First-principles data

strontium calcium silicide SrCaSi in Pnma, no. 62
functional: LAK
formation enthalpy: -0.47 eV per atom

švenekite (CaH4As2O8)
functional: HSE06 hybrid DFT
calculated energy gap: 6.13 eV

barium zinc antimonide Ba2ZnSb2 in Ibam, no. 72
functional: HSEsol
calculated minimum vertical gap between the valence and conduction bands: 0.93 eV
calculated energy gap including spin-orbit interaction: 0.50 eV
calculated density: 5.56 g/cm³
energy relative to the most stable decomposition products: -64 meV atom⁻¹

Co3Pt in Pm-3m
functional: r2SCAN meta-GGA
formation enthalpy: -0.08 eV per atom

Cu3AsTe4 in I-42m, no. 121
functional: HSE06 hybrid DFT
calculated energy gap: 0.00 eV

manganese boride Mn5B3 in I4/mcm, no. 140
functional: r2SCAN meta-GGA
average volume per atom: 9.1 A^3/atom

tin sulfide Sn5S6 in C2/m, no. 12
functional: GW (G0W0@HSE06)
calculated energy gap: 1.07 eV

C36 ZrFe2 in P63/mmc, no. 194
functional: r2SCAN meta-GGA
calculated density: 7.50 g/cm³
energy relative to the most stable decomposition products: -79 meV atom⁻¹
E_coh: 5.20 eV per atom
N(EF): 0.61 per eV per atom
measured: ZrFe2 (C15 Laves, Fd-3m): density 7614 kg/m³ (polycrystal, X-ray density)

tantalum iron germanide Ta6Fe16Ge7 in Fm-3m, no. 225
functional: r2SCAN meta-GGA
net spin moment: 0.00 μB/atom

intermetallic Sc2ZrCo in Pnma, no. 62
functional: r2SCAN meta-GGA
calculated density: 4.94 g/cm³
energy relative to the most stable decomposition products: 49 meV atom⁻¹
E_coh: 4.74 eV per atom
N(EF): 1.02 per eV per atom

Na4BaAs2 in R-3m
functional: HSE06 hybrid DFT
calculated energy gap: 1.24 eV

Mo2MnB2 in P4/mbm, (201) surface
functional: r2SCAN meta-GGA
E_vac − EF: 4.62 eV